DFT results

Calculations on the recoil ejection of AlCl from the surface of aluminum (100) (clean starting surface, added chlorine coverage 3.1 nm⁻²) (kick along the outward normal to the group fragment of 1 Al and 1 Cl as a whole with ligands that it shared with its neighbours, which has 6 Al-Al and 1 Cl-Al bonds to the surface and whose Al lies 3.98 Å below the highest atom, 1.27 nm² cell at 0 K, one trajectory after a recoil of 4.351 eV) with r²SCAN molecular dynamics yield a force pulling the fragment of 1 Al and 1 Cl back (at 159.24 fs) of 0.39 eV/Å, a force pulling the fragment of 1 Al and 1 Cl back (at 202.1 fs) of 0.15 eV/Å, a force pulling the fragment of 1 Al and 1 Cl back (at 252.74 fs) of 0.06 eV/Å, a force pulling the fragment of 1 Al and 1 Cl back (at 307.28 fs) of -0.01 eV/Å and a force pulling the fragment of 1 Al and 1 Cl back (at 357.93 fs) of 0.05 eV/Å.